Computed values

monoclinic thallium aluminum titanium oxide TlAlTi2O6 (C2/m); r2SCAN+rVV10; formation energy: -2.98 eV per atom
tetragonal strontium cobalt titanium oxide Sr4Co2Ti2O11 (I4/mmm); DFT (r2SCAN); magnetic moment: 0.11 μB per atom